First-principles data

| Compound | Space group | System | Method | Result |
|---|---|---|---|---|
| Mo1 S4 Ti1 | P6̄m2 | at p = 6 GPa | LDA+SOC | density of states at the Fermi level 0.317 states/eV per atom |
| Ga1 In3 N4 | Pm | +1% (001) biaxial strain | GGA-PBE | lattice parameter a 5.714 Å; b-axis length 3.518 Å; cell length c 6.018 Å; ρ 6.453 g/cm3; mean NN distance 2.083 Å; minimum first-shell distance around N 1.984 Å |
| GeSi2O6 | C222 | +0.8% uniaxial strain along [001] | GGA-PBE | E_strained − E_unstrained 0.216 meV/atom; tension-positive uniaxial stress 0.638 GPa |
| Cu1 K1 N2 Ti1 | P4̄m2 | - | GW (G0W0 from LDA) | calculated lowest direct bandgap 2.122 eV |
| AgFeF4 | Cmmm | - | HSE03 | calculated band gap 2.0 eV |
| Ba1 O6 Sr1 Ti2 | P4/mmm | uniaxial [110] strain of +2%, laterally clamped | GGA-PBE | electron effective mass m* 0.61 m₀ |
| Ba2 Ca1 O9 Ti3 | P4/mmm | +1% (001) biaxial strain | rigid-ion Morse (force field) | E_strained − E_unstrained 1.832 meV/atom; average in-plane normal stress (+ tensile, − compressive) 2.315 GPa |
| In1 N3 Sc1 Y1 | P3m1 | +0.8% (101̄0) biaxial strain | PET-OMat-S (machine-learned potential) | E_strained − E_unstrained 1.645 meV/atom; average in-plane normal stress (+ tensile, − compressive) 2.507 GPa |